Simulation summary

rev-vdW-DF2 gives Mo(CH2CHCH2)4 on CH2CHCH2-precovered Mo(110) (2.9 CH2CHCH2/nm²) (in-plane cell area 1.75 nm²) (remark: the layer rearranges into a higher form than its reference, and a lower one may exist; the search may have missed a lower arrangement of the layer) a shortest interfacial C–Mo bond, adsorbate C to surface Mo of 2.26 angstrom, a shortest interfacial H–Mo bond, adsorbate H to surface Mo of 2.14 angstrom, a longest Mo-C bond length in the adsorbate of 2.53 angstrom and a largest C-C bond length inside the adsorbate of 1.52 angstrom.